Simulation summary

According to N12, Cu1 Hf1 Pd3 Zn1 (space group R3m) (on the lattice of HfMn3CuZn) has an electronic density of states near the Fermi level (within about 0.2 eV) of 0.465 states/eV per atom.
According to PET-MAD-S 1.6 (machine-learned potential), Cl4 Cs3 Fr1 (space group Cmmm) has a bulk modulus of 14 GPa.
At the HSE12s level, Au3GeBi2 (space group I4/mmm) (remark: without LO-TO splitting) shows a highest-frequency Γ mode without LO–TO splitting of 193 cm-1.
At the r²SCAN level, Se5 Sn4 Sr1 (space group Immm) shows a me* of 0.15 m0.
According to HISS, La3 Zn2 (space group I4/mmm) has an electronic density of states near the Fermi level (within about 0.4 eV) of 0.765 states/eV per atom.
At the PBEsol level, double perovskite Sr2AlTaO6 shows a bulk modulus of 184 GPa.
At the r²SCAN level, monoclinic AlNbO4 (-1% biaxial strain in the (001) plane) (remark: without LO-TO splitting) shows a highest-frequency Γ mode without LO–TO splitting of 937 cm-1.
At the PBEsol level, RhPSe (space group P213) shows a νH of 0.250, a longitudinal sound velocity vl (polycrystalline) of 6.451 km s⁻¹, a polycrystalline transverse sound velocity of 3.724 km s⁻¹ and a Debye temperature from elastic wave velocities of 487.6 K.